Computed values

- amorphous Al2O3 with 7.2 OH per nm², surface Al atom (bonded to 3 O, and to S of the adsorbate; 1.7 Å below the adsorbate-free surface's top heavy atom) beside reacted atomic S (turned into HOS (with OH from the slab, on Al)), coverage 0.90 per nm²: r²SCAN ΔSCF on r²SCAN+rVV10 geometries (remark: its lab check passed, but had no case like this; one small patch, and a learned potential made the glass; the surface is metastable, as it has a lower form; its calibration, in a metal, may not carry over; other products may be lower) Al 2p3/2 core-electron binding energy (CEBE) from the adsorbate-free substrate's vacuum level on a scale anchored to one measured line 79.64 eV